| Formula | System | Functional | Remark | Result |
|---|---|---|---|---|
| O_i in a TiN(111)/a-HfO2/TiN(111) stack with 5.2 extra O atoms/nm² | 1.3 Å from the outermost electrode layer at interface 2, areal density 8.6×10¹³ cm⁻² | HSE06 | one site in one model; the defect moves or rebonds away from this site; run without spin | number of Bader electrons that the electrode gains from the defect 0.04; Bader charge of the O atom -1.43 e |
| an O vacancy in a stack of amorphous HfO2 between Ti3AlC(001) electrodes | 1.8 Å from the electrode's outer plane at interface 1, at a site bonded to 1 Al + 2 Hf, 7.2×10¹³ per cm² | HSE06 | one site in one model; run without spin | number of Bader electrons that the electrode gains from the defect 1.03 |
| O interstitial in an Mo(110)/amorphous Al2O3/Mo(110) stack | 3.8 Å off the electrode's outermost plane at interface 1, located in a-Al2O3, 8.9×10¹³ per cm² | LAK | one site in one model; includes another atom's leaving its site; unstable Bader basins | number of Bader electrons that the electrode gains from the defect -1.49; Bader charge of the O atom -1.74 e |
| substitutional C at the O site in orthorhombic Hf0.5Zr0.5O2 between TiN(111) electrodes with an excess of 5.6 O per nm² | distance to the outermost electrode plane 1.4 Å, interface 2, neighbours: 3 Ti, 1 Zr, sheet density 6.3×10¹³ cm⁻² | HSE06 | one site in one model; run without spin | number of Bader electrons that the electrode gains from the defect -0.57; Bader charge of the C atom -1.95 e |
| Mo on Hf's site in a stack of monoclinic HfO2(010) between Mo(110) electrodes with 5.6 more O per nm² | 3.2 Å from the electrode's outer plane at interface 1, in the monoclinic HfO2, at a site bonded to 7 O, 9.4×10¹³ per cm² | LAK | one site in one model | number of Bader electrons that the electrode gains from the defect 0.01; Bader charge of the Mo atom 2.37 e |
| an O vacancy in a stack of monoclinic ZrO2(010) between TiN(001) electrodes | 4.3 Å from the electrode's outer plane at interface 2, in the monoclinic ZrO2, at a site bonded to 3 Zr, 9.2×10¹³ per cm² | r²SCAN | one site in one model | number of Bader electrons that the electrode gains from the defect 0.09; shortest distance across the vacancy, Zr-Zr 3.23 Å |
| O interstitial in an W(110)/amorphous Al2O3/W(110) stack | 2.2 Å from the outermost electrode layer at interface 1, areal density 8.8×10¹³ cm⁻² | LAK | one site in one model; unstable Bader basins | number of Bader electrons that the electrode gains from the defect -1.40; Bader charge of the O atom -1.63 e |
| W(110)/m-HfO2(010)/W(110) stack with an interstitial N | 1.3 Å from the outermost electrode layer at interface 1, areal density 9.4×10¹³ cm⁻² | PBEsol | one site in one model | number of Bader electrons that the electrode gains from the defect -1.17; Bader charge of the N atom -1.50 e |
| interstitial H in a stack of amorphous HfO2 and amorphous SiO2 between TiN(001) electrodes with 1.7 more O per nm² | 10.9 Å from the electrode's outer plane at interface 1 (with the amorphous HfO2) and 1.4 Å from the boundary between the oxides, in the amorphous HfO2, 8.6×10¹³ per cm² | r²SCAN | one site in one model | number of Bader electrons that the electrode gains from the defect -0.51; Bader charge of the H atom -0.55 e; length of the H atom's shortest bond, to Hf 2 Å |
| V_O in a stack of (001) m-HfO2 between (001) TaN electrodes | in monoclinic HfO2, 6.2 Å from the outermost electrode layer at interface 2, site with 3 Hf nearest neighbours, areal density 7.5×10¹³ cm⁻² | LAK | one site in one model; unstable Bader basins | number of Bader electrons that the electrode gains from the defect 0.00 |
| Pt(111)/m-HfO2(010)/Pt(111) stack with an interstitial O | 1.9 Å from the outermost electrode layer at interface 1, areal density 9.4×10¹³ cm⁻² | PBEsol | one site in one model | number of Bader electrons that the electrode gains from the defect -0.84; Bader charge of the O atom -1.11 e |
| substitutional C at the O site in amorphous Al2O3 between two Ru(0001) electrodes | distance to the outermost electrode plane 1.3 Å, interface 1, neighbours: 2 Al, 1 Ru, sheet density 10.5×10¹³ cm⁻² | HSE06 | one site in one model; the defect moves or rebonds away from this site; run without spin | number of Bader electrons that the electrode gains from the defect 0.43; Bader charge of the C atom -1.07 e |